Task: estimate the DFT (r2SCAN) result for LiTbSe2 (R-3m).
Answer: volume 23.3 Å³ per atom

Task: estimate the DFT (r2SCAN) result for VNiB (Cmcm, #63).
Answer: bulk modulus 262 GPa

Q: What does DFT (r2SCAN) give for Hf3Se2 (P-3m1, #164)?
A: The volume is 24.3 Å³ per atom.

Q: What does band alignment (HSE06, as a correction to r2SCAN+U+rVV10) give for the Li2NiO3 (001) surface (C2/m, #12) (remark: about 2.6 eV less on a face of like energy)?
A: The barrier for electrons from InP by HSE06 at the most stable face is 2.52 eV.

Task: estimate the hybrid DFT (HSE06) result for iron disilicide (Cmce, #64).
Answer: theoretical least direct gap 1.72 eV
Measurements on FeSi2 (Cmce) find a smallest direct gap of 0.87 eV (β, 77 K, optical measurements).

Q: What does r2SCAN, harmonic give for Cu3InO6 (R-3)?
A: The lowest optical phonon at Γ (negative if imaginary) by r2SCAN is 89 cm⁻¹, the highest phonon at Γ without the LO shift by r2SCAN is 680 cm⁻¹, the lowest phonon among the waves that double the cell (negative if imaginary) by r2SCAN is 68 cm⁻¹, the most imaginary phonon (negative, or 0 if there is none) by r2SCAN is 0 cm⁻¹, the top of the phonon spectrum by r2SCAN is 680 cm⁻¹ and the mean phonon frequency by r2SCAN is 356 cm⁻¹.

Task: estimate the DFT (r2SCAN) result for Pr2GeS (P4/mmm, #123).
Answer: formation energy -1.70 eV per atom

Task: estimate the DFT (r2SCAN) result for the Hf3Te (110) surface (I-4, #82).
Answer: work function 3.91 eV